Calculated properties

We ran r2SCAN, for the best-conducting or the mean polarisation on RuTiGe (Ima2) (remark: above a zero of ε1 at 0.19 eV that is too damped to count) and found that its energy of the lowest plasmon for the best-conducting or the mean polarisation is 21.17 eV.

When Au2CuK3As2 (C2/m) is calculated with r2SCAN+rVV10, the density is 5.88 g/cm³, the energy above competing phases is -7 meV/atom and the cohesive energy is 3.08 eV/atom.

We ran r2SCAN on CuLuSeS (P3m1) and found that its density is 6.92 g/cm³, its energy above competing phases is 8 meV/atom and its cohesive energy is 4.88 eV/atom.

When LiAlF4 (P21/c) is calculated with r2SCAN+rVV10, the density is 3.19 g/cm³, the energy above competing phases is 6 meV/atom and the cohesive energy is 5.16 eV/atom.

When TiZrO4 (P2/c) is calculated with r2SCAN, the electronic permittivity is 5.66, the lowest optical vibration at Γ is 141 cm⁻¹, the highest vibration at Γ, with the longitudinal shift is 829 cm⁻¹ and the mean frequency of the polar vibrations is 231 cm⁻¹.

We ran r2SCAN on Ca3BN4 (P4/mmm) and found that its volume is 14.1 Å³ per atom.

When BiSnCs2As (Pbam) is calculated with r2SCAN, the formation energy is -0.50 eV per atom.

We ran r2SCAN, from the optical spectrum on AlTh3C (Pm-3m) and found that its plasma energy of the free electrons is 4.18 eV.

We ran r2SCAN on Zn5Sr (P6/mmm) and found that its net magnetic moment is 0.00 μB per atom.

We ran PBEsol on BeRu (Pm-3m) and found that its net magnetic moment is 0.00 μB per atom.

We ran the Bethe-Salpeter equation (on r2SCAN's bands) on ThCeO4 (P4/mmm) and found that its binding energy of the lowest singlet exciton by the Bethe-Salpeter equation is 0.484 eV, its height of the first bright exciton above the lowest singlet is 96 meV, its total oscillator strength of the first bright exciton is 0.60 per nm³, its best-polarised oscillator strength of the first bright exciton is 0.9 per nm³ and its height of the lowest singlet exciton above the lowest triplet is 14.2 meV.

When Li4ZnSi3 (P3m1) is calculated with r2SCAN+rVV10, the density is 2.41 g/cm³, the cohesive energy is 2.98 eV/atom and the states at Fermi level is 0.207 per eV per atom.